Computed values

## Ta$_3$Nb$_3$Ga$_2$ (Pmm2, #25), -3% uniaxial deformation along [100]
PET-OMAD-S (machine-learned potential) results
E$_{strained}$ − E$_{unstrained}$: 12.81 meV/atom
stress along the uniaxial loading direction (positive for tension): -8.352 GPa